Computed values

MoTaW (Fmm2, #42); r²SCAN+rVV10; shear modulus: 109 GPa; Young's modulus: 288 GPa
calcium tungsten oxide (I4_1/a, #88), (112)-oriented surface; r²SCAN+U; surface energy: 0.68 J/m²
Ge2Hf2Nb (P4/mbm, #127), (201)-oriented surface; r2SCAN; work function: 4.32 eV
Y4O (C2/c), (112) surface; r²SCAN+rVV10; surface energy: 0.98 J/m²
TiPd2Cu (Pmmn), (001) surface; r2SCAN; work function: 4.66 eV
K8Li8Pb7SnF48 (P312); PBE0; volume: 16.7 Å³ per atom
L12 zirconium trialuminide; r2SCAN; bulk modulus: 111 GPa
MoO4Zr (I4_1/amd, #141); r²SCAN+U+rVV10; density: 6.64 g/cm³; energy above competing phases: 31 meV/atom
LiPd7 (Fm-3m, #225); r2SCAN; shear modulus: 58 GPa; Young's modulus: 155 GPa
Li2Pt3B (P4332), (111) surface, slab: large; RPBE; adsorption energy of H by RPBE: -0.96 eV; adsorption energy of S by RPBE: -2.118 eV; adsorption energy of H less that of S by RPBE: 1.16 eV
double perovskite Ba2MgO6Te; r²SCAN+rVV10; volume: 13.3 Å³ per atom
BNi4Pr (P6/mmm, #191); r2SCAN; density: 8.38 g/cm³; energy above competing phases: -8 meV/atom; states at Fermi level: 0.38 per eV per atom
Co2Dy6Sn (Immm, #71); r²SCAN+rVV10 (remark: 4f moments left out); largest atomic moment: 0.96 μB; magnetisation: 0.00 T; size of the spin polarisation at Fermi level: 0.00 %
WAl31Bi16P16 (C2); r²SCANh (remark: the magnetic order is undecided); largest atomic moment: 0.57 μB; magnetisation: 0.01 T
Pt15Se16V (Fmm2, #42); r2SCAN; formation energy: -0.39 eV per atom
barium monogermanide (Pnma, #62); r²SCAN+rVV10; density: 5.45 g/cm³; energy above competing phases: 10 meV/atom; cohesive energy: 3.88 eV/atom; states at Fermi level: 0.20 per eV per atom